* wurtzite AlN (space group P63mc), Si on Al's site next to a vacancy of N, charge +1, spin 1/2, about Cs symmetry, nucleus: Al with 3 N at 1.88 to 1.90 Å, 3.19 Å from the atom with the most spin, mean of 2 alike: PBEsol on HSE06 geometries (remark: the isotropic part lacks core polarization) ²⁷Al Fermi contact coupling A_iso 91.8 MHz, axial part b of the aluminum-27 hyperfine interaction (A∥ = A_iso + 2b) 7.30 MHz